First-principles data

DFT (r2SCAN) run on UTiNb2O10 (Fddd) finished: U-projected mean phonon frequency = 128 cm⁻¹, Ti-projected mean phonon frequency = 295 cm⁻¹, Nb-projected mean phonon frequency = 268 cm⁻¹, O-projected mean phonon frequency = 417 cm⁻¹
r2SCAN+rVV10 run on BiAs2S4 (P1) finished: Bi-projected mean phonon frequency = 71 cm⁻¹, As-projected mean phonon frequency = 157 cm⁻¹, S-projected mean phonon frequency = 216 cm⁻¹
r2SCAN+rVV10 run on Ba3GeS5 (I4/mcm) finished: Ba-projected mean phonon frequency = 82 cm⁻¹, Ge-projected mean phonon frequency = 219 cm⁻¹, S-projected mean phonon frequency = 204 cm⁻¹
DFT (r2SCAN) run on Y5N (R-3m) finished: Y-projected mean phonon frequency = 125 cm⁻¹, N-projected mean phonon frequency = 344 cm⁻¹
r2SCAN+rVV10 run on SrMgTe2 (Pnma) finished: Sr-projected mean phonon frequency = 105 cm⁻¹, Mg-projected mean phonon frequency = 206 cm⁻¹, Te-projected mean phonon frequency = 88 cm⁻¹
DFT (r2SCAN) run on BiGeSbO6 (P312) finished: Bi-projected mean phonon frequency = 91 cm⁻¹, Ge-projected mean phonon frequency = 276 cm⁻¹, Sb-projected mean phonon frequency = 242 cm⁻¹, O-projected mean phonon frequency = 457 cm⁻¹
r2SCAN+rVV10 run on MgCd2ZnTe4 (I-4) finished: Mg-projected mean phonon frequency = 233 cm⁻¹, Cd-projected mean phonon frequency = 95 cm⁻¹, Zn-projected mean phonon frequency = 134 cm⁻¹, Te-projected mean phonon frequency = 106 cm⁻¹
DFT (r2SCAN) run on YAg3Ti4O12 (Im-3) finished: Ag-projected mean phonon frequency = 134 cm⁻¹, Y-projected mean phonon frequency = 101 cm⁻¹, Ti-projected mean phonon frequency = 247 cm⁻¹, O-projected mean phonon frequency = 383 cm⁻¹
r2SCAN+rVV10 run on MgGaAlTe4 (I-4) finished: Mg-projected mean phonon frequency = 227 cm⁻¹, Ga-projected mean phonon frequency = 160 cm⁻¹, Al-projected mean phonon frequency = 283 cm⁻¹, Te-projected mean phonon frequency = 101 cm⁻¹
DFT (r2SCAN) run on NaSbO2 (C2/c) finished: Na-projected mean phonon frequency = 161 cm⁻¹, Sb-projected mean phonon frequency = 161 cm⁻¹, O-projected mean phonon frequency = 382 cm⁻¹
r2SCAN+rVV10 run on SrYAgSe3 (P21/m) finished: Ag-projected mean phonon frequency = 92 cm⁻¹, Sr-projected mean phonon frequency = 104 cm⁻¹, Y-projected mean phonon frequency = 142 cm⁻¹, Se-projected mean phonon frequency = 135 cm⁻¹
DFT (r2SCAN) run on Bi2Ta3S6 (P63/mcm) finished: Bi-projected mean phonon frequency = 64 cm⁻¹, Ta-projected mean phonon frequency = 145 cm⁻¹, S-projected mean phonon frequency = 311 cm⁻¹